Simulation summary

Within DFT-r2SCAN, an O atom (neighbours Ga at 1.84 Å (which has 3 O), In at 2.12 Å (5 O), In at 2.13 Å (6 O); 2.94 Å from the defect) at an O vacancy (charge 0; the missing O was bonded to 2 Ga and 1 Zn; nearest metals Zn at 1.3 Å, Ga at 1.6 Å, Ga at 1.7 Å, Ga at 3.5 Å and In at 3.8 Å) in low-density a-InGaZnO₄ model with ρ = 4.75 g·cm⁻³ (remark: not checked against measurements; a learned potential made the glass; with the core hole its sign may differ) is found to have an initial-state contribution to the O 1s binding energy shift from the average over O atoms in the defect-free film of 0.02 eV and an initial-state chemical shift of the O 1s XPS binding energy from the same atom's defect-free value of 0.16 eV.